Simulation summary

At the LAK on r2SCAN geometries level, an O atom (bonded to 3 Ga; 3.62 Å from the defect) at interstitial H (charge +1; as a hydroxyl; nearest metals Ga at 2.3 Å, In at 2.4 Å, Ga at 2.5 Å, In at 2.7 Å and Ga at 2.8 Å) in a-InGaO (In:Ga = 1:5) (remark: such values missed their lab check; a learned potential made the glass; the sign means little, as η is near 1) shows a ¹⁷O quadrupole coupling constant (C_Q) of -4.64 MHz.